Computed values

tetragonal Cu4Zr3Ge6 (I4/mmm, tetragonal), Cl in an interstitial position by r²SCAN -> ΔV_rel(Cl_i) 26.5 Å³, change in total magnetization of the cell upon insertion of one Cl atom 0.00 μB
tetragonal In2SiSe (102) surface (I-42d, tetragonal) by r2SCAN+rVV10 -> surface energy per unit area 0.72 J/m^2